Within PBE0-D3(BJ) on r2SCAN+rVV10 geometries, the reaction Si-H + H2O → Si-OH + H2 of one molecule with one Si-H bond in amorphous Si52N56H16 (a model of Si-rich SiN:H at 13 at.% H concentration) (at one 1.49 Å bond picked for a low transition state and for a low product, with the attacked Si bonded to 2 H and 2 N, and the leaving H to 1 Si) (remark: barely checked against measurements; the glass is a bond-switching model; probably about 0.2 eV too low, to judge by coupled cluster on molecules) is found to have a transition-state energy (relative to the free gas and the empty glass) of 0.90 eV and an activation barrier (from the molecule's lowest state beside the bond) of 1.36 eV.
Within r2SCAN+rVV10, monoclinic (P21/c) Hf0.5Zr0.5O2 with Ni on 9.38% of the cation sites and compensating vacancies on 4.69% of the O sites (stress-free, one quasi-random Zr15Hf14Ni3O61 cell) (remark: not checked against measurements) is found to have a Hill bulk modulus of 197 GPa and a Hill shear modulus of 86 GPa.
the gas-phase reaction SeF2 + NH3 → SeF(NH2) + HF was studied in ωB97M(2)//PBE0-D3(BJ) (remark: not checked against measurements; the barrier from the reactants' complex may be much higher), where its activation enthalpy at 298 K (one step, from separated reactants) equals 99.3 kJ/mol.
Al-terminated θ-CuAl2(110) roughened by a compact island of about half a monolayer of its own atoms (cut with its top layer 1.35 Å above the next (Al) layer, termination variant 1, 163 Å² surface cell) was studied in LAK + Boltzmann transport (remark: the same calculation in r2SCAN missed its lab check on pure metals), where its diffuseness 1 - p of electron scattering (share of drift momentum lost, 0 if specular) equals 0.850, its added resistivity times thickness per surface of a thick film (averaged over current directions) equals 11.43 μΩ cm nm, its added resistivity times thickness per surface of a thick film (current along [001]) equals 11.29 μΩ cm nm and its added resistivity times thickness per surface of a thick film (current along [1-10]) equals 11.57 μΩ cm nm.
A Zn atom (bonded to 5 O; 2.37 Å from the defect) at interstitial H (charge -1; as a hydroxyl; nearest metals Zn at 2.4 Å, Zn at 2.4 Å, Zn at 2.5 Å, In at 2.7 Å and In at 3.0 Å) in amorphous In-Zn oxide (In:Zn = 1:1) was studied in r²SCAN (remark: not checked against measurements; a learned potential made the glass; it may ionize in a larger cell; metals trap two of the electrons, and in HSE06 such forms are almost never as stable as charge +1; without the cell's charged background, about 0.2 eV higher per unit of positive charge; with the core hole its sign may differ), where its initial-state Zn 1s binding-energy shift (relative to its element's mean in the defect-free film) equals 0.23 eV and its initial-state Zn 1s binding-energy shift (relative to the same atom without the defect) equals 0.01 eV.
Within PBE0-D3(BJ), gaseous Ba(Me-amd)2 (Me-amd: N,N'-dimethylacetamidinato) is found to have a shortest Ba-N distance (centre to ligand) of 2.630 Å, a longest Ba-N distance (centre to ligand) of 2.651 Å, an intrinsic atomic orbital charge on the central Ba of 1.86 e and a Bader charge on the central Ba of 1.63 e.
Within r2SCAN+rVV10, the etch step (*NH)2(*O)SiF + HF(g) + H2O(g) → (*NH)(*O)SiF2 + *NH2 + H2O(g) (HF breaking the Si-N back bond, with H2O as the proton's relay) on amorphous Si2N2O surface with 1.7 NH2/nm², 3.4 OH/nm² and 3.4 NH/nm² (before its 1.71 Å bond breaks, the reacting Si has bonded neighbors F at 1.59 Å, O at 1.64 Å and N at 1.69 and 1.71 Å, simulation cell area 1.18 nm²) (remark: one patch of a glass that a learned potential made; one site of one small amorphous model; the surface is metastable, as it has a lower form) is found to have a Si-F distance at the transition state (a bond that the reaction forms) of 1.88 Å, a O-H distance at the transition state (a bond that the reaction forms) of 1.05 Å, a N-H distance at the transition state (a bond that the reaction forms) of 1.59 Å, a F-H distance at the transition state (a bond that the reaction breaks) of 1.39 Å, a O-H distance at the transition state (a bond that the reaction breaks) of 1.07 Å and a Si-N distance at the transition state (a bond that the reaction breaks) of 1.80 Å.
Within r2SCAN+rVV10, Mo(C6H6)2 adsorbed on hydroxylated α-Al2O3(0001) with 15.3 × 10¹⁴ bridging OH per cm² (undissociated, 0.73 molecules/nm²) is found to have a deformation energy of the surface of 0.03 eV, a deformation energy of the adsorbate of 0.02 eV, an interaction energy of the deformed adsorbate and surface of -0.90 eV and a nonlocal dispersion term of the adsorption energy of -0.48 eV.
dissociative ionization of gaseous WO(OH) to WO⁺ + OH + 2e⁻ by electron impact was studied in B2GP-PLYP-D3(BJ)//ωB97X-D3(BJ) (remark: not checked against measurements), where its thermochemical threshold energy at 0 K equals 12.70 eV.
Within r2SCAN+rVV10//rev-vdW-DF2, the reaction Al(N(CH3)2)2(Me-amd)* → Al(N(CH3)2)(Me-amd)* + N(CH3)2* on Al/Co-terminated CoAl(110) (Me-amd: N,N'-dimethylacetamidinate) (remark: this method puts whole depositions too far uphill; the slab's lower magnetic state isn't used) is found to have a reaction energy (each species adsorbed separately) of -0.71 eV.
Within ωB97M-V/C-PCM//B3LYP-D4, the aqueous HF + Si(OH)3(NHSi(OH)3) reaction that gives Si(OH)3(NH2) + SiF(OH)3 (un-ionized molecules at 1 M in pure water, without explicit solvation) (remark: checked against only a few measurements) is found to have a Gibbs energy of reaction at 25 °C of -75.8 kJ/mol.
Within binary-encounter-Bethe (BEB) theory on Hartree-Fock orbitals with an ωB97M-V threshold, gaseous GeMe2I (name: iododimethylgermanium) (remark: not checked against measurements) is found to have an electron-impact ionization rate coefficient (Maxwellian electrons, kT = 2 eV) of 8.5e-16 m³/s, an electron-impact ionization rate coefficient (Maxwellian electrons, kT = 3 eV) of 5.4e-15 m³/s, an electron-impact ionization rate coefficient (Maxwellian electrons, kT = 5 eV) of 2.9e-14 m³/s and an electron-impact ionization rate coefficient (Maxwellian electrons, kT = 10 eV) of 1.2e-13 m³/s.